Calculated properties

WC gives trigonal PbZnSeTe (P3m1) (remark: doubtful: it includes the strain energy of another functional's geometry) a ΔEf of -0.31 eV atom⁻¹.
PBEsol predicts that trigonal Zr₄Nb₂CN₅ (P-3m1) has a ΔEf of -1.53 eV atom⁻¹.